First-principles data

Calculations on Cl5 Gd1 Rb2 in Pnma with r²SCAN+rVV10 yield a magnitude of e²qQ/h at the Gd site of 268 MHz and a max. NQR freq. (Gd) of 134 MHz.
Calculations on GaZr3N2 in P63/mmc with r2SCAN yield a magnitude of e²qQ/h at the N site of 0.149 MHz and a max. NQR freq. (N) of 0.112 MHz.
Calculations on Hf1 Li3 Sc3 Se8 in R-3m with r2SCAN yield a magnitude of e²qQ/h at the Sc site of 1.39 MHz, a max. NQR freq. (Sc) of 0.294 MHz, a zz component of the Hf electric-field-gradient tensor in its principal axis system of -1.52 ×10²¹ V/m², a Hf-site field-gradient asymmetry parameter of 0.00, a magnitude of e²qQ/h at the Hf site of 124 MHz and a max. NQR freq. (Hf) of 26.5 MHz.
Calculations on Mg1 Mn2 O6 W1 in P2_1/c with r²SCAN+U yield a magnitude of e²qQ/h at the Mn site of 29.9 MHz, a max. NQR freq. (Mn) of 8.82 MHz, a zz component of the W electric-field-gradient tensor in its principal axis system of 9.26 ×10²¹ V/m² and a W-site field-gradient asymmetry parameter of 0.48.
With r²SCAN+rVV10, we obtain for In1 Sc2 Te6 Tl3 in C2/m a magnitude of e²qQ/h at the In site of 22.0 MHz and a max. NQR freq. (In) of 3.67 MHz.
Calculations on Ge1 N1 Ru2 Sr2 in Immm with r2SCAN yield a magnitude of e²qQ/h at the Ru site of 161 MHz, a max. NQR freq. (Ru) of 46.4 MHz, a zz component of the Ge electric-field-gradient tensor in its principal axis system of 16.6 ×10²¹ V/m², a Ge-site field-gradient asymmetry parameter of 0.88, a magnitude of e²qQ/h at the Ge site of 78.7 MHz and a max. NQR freq. (Ge) of 12.3 MHz.
Calculations on F6 Ni1 Zn1 in R-3 with r²SCAN+U yield a magnitude of e²qQ/h at the Ni site of 0.650 MHz, a max. NQR freq. (Ni) of 0.325 MHz, a zz component of the F electric-field-gradient tensor in its principal axis system of 23.3 ×10²¹ V/m² and a F-site field-gradient asymmetry parameter of 0.22.
With r2SCAN, we obtain for RbH2BrF8 in C2/m a magnitude of e²qQ/h at the H site of 0.255 MHz, a max. NQR freq. (H) of 0.191 MHz, a zz component of the Br electric-field-gradient tensor in its principal axis system of 1.43 ×10²¹ V/m², a Br-site field-gradient asymmetry parameter of 0.36, a magnitude of e²qQ/h at the Br site of 10.7 MHz and a max. NQR freq. (Br) of 5.46 MHz.
Calculations on ordered Ga0.5Al0.5 in P-1 with r2SCAN yield a magnitude of e²qQ/h at the Al site of 1.34 MHz and a max. NQR freq. (Al) of 0.400 MHz.
With r²SCAN+rVV10, we obtain for Ca1 Mg1 Se4 Sn2 in P2/m a magnitude of e²qQ/h at the Mg site of 0.510 MHz and a max. NQR freq. (Mg) of 0.138 MHz.
Calculations on Sc1 Si1 Zn1 in Pnma with r2SCAN yield a magnitude of e²qQ/h at the Zn site of 8.62 MHz, a max. NQR freq. (Zn) of 2.57 MHz, a zz component of the Si electric-field-gradient tensor in its principal axis system of 2.98 ×10²¹ V/m² and a Si-site field-gradient asymmetry parameter of 0.24.
Calculations on K1 Pd2 Sb2 in C2/m with r²SCAN+rVV10 yield a magnitude of e²qQ/h at the Pd site of 67.9 MHz, a max. NQR freq. (Pd) of 18.5 MHz, a zz component of the Sb electric-field-gradient tensor in its principal axis system of 22.4 ×10²¹ V/m², a Sb-site field-gradient asymmetry parameter of 0.03, a magnitude of e²qQ/h at the Sb site of 294 MHz and a max. NQR freq. (Sb) of 88.1 MHz.
With r2SCAN, we obtain for Al1 Au1 Sr1 Zn2 in Imm2 a magnitude of e²qQ/h at the Al site of 3.48 MHz and a max. NQR freq. (Al) of 1.04 MHz.
With r²SCAN+U+rVV10, we obtain for Ba1 Br5 Mn1 in C2/c a magnitude of e²qQ/h at the Mn site of 25.1 MHz and a max. NQR freq. (Mn) of 7.51 MHz.
Calculations on NaAsI3 in C2/m with r²SCAN+rVV10 yield a magnitude of e²qQ/h at the As site of 170 MHz and a max. NQR freq. (As) of 86.4 MHz.
With r2SCAN, we obtain for Hf1 In1 N1 Ti1 in P-3m1 a magnitude of e²qQ/h at the Ti site of 10.5 MHz, a max. NQR freq. (Ti) of 2.26 MHz, a zz component of the In electric-field-gradient tensor in its principal axis system of -22.7 ×10²¹ V/m², an In-site field-gradient asymmetry parameter of 0.00, a magnitude of e²qQ/h at the In site of 423 MHz and a max. NQR freq. (In) of 70.5 MHz.